Simulation summary

ordered Cd0.5Zn0.5F2, 2D slab | PBEsol+D3(BJ) | average in-plane Young's modulus of the sheet 46.13 N/m
trigonal Fe3Co2Pt [P-3m1] | DFT-PBEsol | density of states within about 0.2 eV of the Fermi energy 1.099 states/eV per atom | spin polarization around the Fermi energy -72.74 % | highest spin moment of any atom 2.854 μ_B
trigonal ordered Sn0.75Si0.25 [P3m1], -3% isotropic strain within the (0001) plane | HSE03 (remark: doubtful: the step to a band edge, which was taken from another method's bands, may not hold here) | calculated band gap E_g 0.00 eV
monoclinic ordered Ga0.25Al0.75As0.25Sb0.75 [Cm] | DFT-PBEsol | calculated band gap E_g 0.38 eV